Simulation summary

## KZr2Ni2BiSb2 (P3m1), temperature: 300
r2SCAN meta-GGA results
r2SCAN Boltzmann-transport lattice thermal conductivity κl along the best-conducting direction at 300 K: 5.12 W/mK
isotropic average of the lattice thermal conductivity tensor at 300 K without isotopic disorder (phonon Boltzmann equation, r2SCAN meta-GGA): 3.88 W/mK
4ph scattering rate Γ_4ph normalised by the total rate for heat-carrying modes at 300 K (BTE with r2SCAN force constants): 6.0 %
Λ at κ_cum/κL = 0.5 (r2SCAN phonon BTE, 300 K): 27.6 nm
r2SCAN-BTE κl ∥ a at 300 K: 5.12 W/mK
lattice thermal conductivity along the b axis at 300 K (BTE, r2SCAN): 5.12 W/mK

## rhombohedral ordered GeTe0.6Se0.2S0.2 (R3m, no. 160), temperature: 300, bands: hse06, carriers: electrons, doping: 19
perturbation theory (r2SCAN) results
optical dielectric constant (AMSET input): 30.9

## triclinic ordered GeSe0.75S0.25 (P-1, no. 2)
r2SCAN+rVV10 results
volume per atom: 23 A^3/atom

## orthorhombic Ta8WOsSb2 (Pmm2, no. 25)
r2SCAN+rVV10 results
ρ_calc: 16.30 g/cm3
formation energy with respect to competing phases: 89 meV per atom
cohesive energy of the solid: 7.61 eV atom⁻¹
DOS at the Fermi level: 0.60 per eV per atom

## trigonal CaIn2Te3 (P-3m1, no. 164)
r2SCAN+rVV10 results
modulus of rigidity (G): 15 GPa
Young modulus: 39 GPa

## tetragonal Pa2AlGe5 (P4/mmm, no. 123)
r2SCAN meta-GGA results
formation energy: -0.4 eV atom⁻¹

## tetragonal Ba3Mg2Cd4As6 (I4/mmm, no. 139), carriers: both
HSE06 hybrid DFT results
minimum vertical separation between the two lowest conduction bands near the CBM (HSE06, up to 5 eV): 0.12 eV
HSE06 hole effective mass along the lightest direction: 0.21 m_e
mh* in the heaviest direction (HSE06): 1.95 m_e
assured hole density-of-states effective mass (HSE06): 1.89 m_e
Nv*K* for holes (HSE06): 6.9
assured HSE06 complexity factor for holes: 6.9

## A15 Mo3Ge (Pm-3n, no. 223), (210) surface plane
r2SCAN meta-GGA results
surface energy: 2.7 J m⁻²

## orthorhombic MnSiN2 (Pca21, no. 29)
r2SCAN meta-GGA results
Λ at κ_cum/κL = 0.5 (r2SCAN phonon BTE, 300 K): 388.7 nm
4ph scattering rate Γ_4ph normalised by the total rate for heat-carrying modes at 300 K (BTE with r2SCAN force constants): 3.9 %

## cubic Be15AlC8 (F-43m, no. 216)
r2SCAN meta-GGA results
volume per atom: 7 A^3/atom

## monoclinic Sr3DyO4 (C2/m, no. 12)
r2SCAN+rVV10 results
variation of reflectance R with polarisation at 633 nm: 7 points
imaginary part of the interband dielectric function averaged over 800–2500 nm: 2.2
mean absorption cross section per unit volume of a small sphere in water at wavelengths from 700 to 1350 nm: 55.7 μm² per μm³
mean absorption cross section per unit volume of a small sphere in water at wavelengths from 400 to 700 nm: 5.3 μm² per μm³

## Zr3Si2 (P4/mbm), spin-orbit: if heavy
r2SCAN meta-GGA results
r2SCAN electron-phonon resistivity at 300 K in the lowest-resistivity direction, including any SOC correction: 31.50 micro-ohm cm
resistivity anisotropy ρ_max/ρ_min (r2SCAN, with any spin-orbit correction): 1.15
Ziman resistivity ρe-ph at T = 77 K (r²SCAN plus SOC correction, if any): 4.19 micro-ohm cm
phonon-limited TCR at 300 K (r2SCAN, including any SOC correction): 0.382 % per K
τ_Drude (300 K, r2SCAN, SOC-corrected where applicable): 11.2 fs
bare plasma frequency from the r2SCAN functional, after any correction for spin-orbit effects: 3.55 eV

## Cu2AlTe2I (I-4m2)
r2SCAN meta-GGA results
ρ_calc: 5.41 g/cm3
formation energy with respect to competing phases: 42 meV per atom
cohesive energy of the solid: 3.21 eV atom⁻¹

## trigonal ordered ZnGa0.5Al1.5 (P-3m1, no. 164)
optB86b-vdW results
net magnetic moment μ: 0.0 μB per atom

## monoclinic Ga2Te5 (C2/m, no. 12), temperature: 600, bands: hse06, carriers: holes, doping: 19
AMSET without the carriers' screening of phonons (r2SCAN's bands fitted to HSE06's, with spin-orbit coupling) results
AMSET thermopower at 600 K for 10¹⁹ cm⁻³ hole doping: 385 uV/K

## BaMn2NHTe2 (Imm2)
r2SCAN meta-GGA results
maximum local moment m_max: 3.72 μ_B
saturation magnetic polarisation Js: 0.00 T
energy gain of the FM state over the most stable alternative spin configuration: -116 meV per magnetic atom

## trigonal YSi9O2 (P-3m1, no. 164), temperature: 300
Boltzmann equation in r2SCAN results
direction-averaged lattice contribution to the thermal conductivity at 300 K from Boltzmann transport theory at the r2SCAN level: 18.83 W/mK
lowest directional κL at 300 K (r2SCAN): 8.61 W/mK
lattice thermal conductivity anisotropy κ_max/κ_min at 300 K (r2SCAN): 2.8
average frequency-normalised phonon broadening at 300 K at the r2SCAN level: 1.0 %
relative coherence contribution to the lattice thermal conductivity at 300 K (BTE, r2SCAN): 3.20 %

## orthorhombic Bi2As (Imma, no. 74), (031) surface plane
r2SCAN+rVV10 results
surface energy: 0.3 J m⁻²

## orthorhombic Ba3Cu2O6 (Cmmm, no. 65)
r2SCAN with independent particles and HSE06's gap, at long wavelengths results
static birefringence Δn (IPA): 0.582
long-wavelength refractive index (IPA): 2.29

## SrZn2(AsO4)2 (P21/c)
r2SCAN meta-GGA results
formation energy: -1.9 eV atom⁻¹

## orthorhombic ZrO2 (Pbcn, no. 60)
r2SCAN meta-GGA results
K0: 142 GPa
measured: ZrO2 (phase not stated): bulk modulus 212 GPa

## Nb2Co2InBi (I-42d), temperature: 900, bands: hse06, carriers: electrons, doping: 19
perturbation theory (r2SCAN) results
optical dielectric constant (AMSET input): 23.4

## cubic ScNi2Ge (Fm-3m, no. 225)
r2SCAN with the coupling to phonons results
electronic specific heat coefficient γ calculated with r2SCAN: 11.05 mJ/(mol K²)

## Cr3Co2SiN (Fd-3m)
r2SCAN meta-GGA results
remark: the magnetic order is undecided
maximum local moment m_max: 1.94 μ_B
saturation magnetic polarisation Js: 0.00 T
absolute value of the spin polarization at EF: 0.00 %
energy gain of the FM state over the most stable alternative spin configuration: -56 meV per magnetic atom